Simulation summary

Q: What does r²SCAN+rVV10 give for Nb-substituted perovskite KTaO3 (1 Nb on Ta sites per 8 formula units) (stress-free, space group R3m, pseudocubic axes a ≤ b ≤ c) (remark: not checked against measurements; functionals disagree on whether it's polar; includes local shifts around the defects)?
A: The avg. Ta polar shift ∥ a is 0.013 angstrom, the average polar shift of Ta in the b direction is 0.013 angstrom and the mean polar displacement Δ_Ta along c is 0.013 angstrom.